Simulation summary

Q: What does r²SCAN give for monoclinic K6PbGeSe6 in Cm, monoclinic?
A: The formation energy is -1.12 eV per atom.